Calculated properties

m-ZrO₂, H interstitial (Hᵢ), charge 0, spin 1/2, about C1 symmetry, nucleus: Zr with 7 O at 2.08 to 2.26 Å, 3.24 Å from the atom with the most spin; HSE06 (remark: hardly checked against measurements for such a metal; this charge is never the stable one; the orbital term is left out, and may be large; the isotropic part lacks core polarization); b(⁹¹Zr) (axial hf coupling, A∥ = a + 2b): -5.87 MHz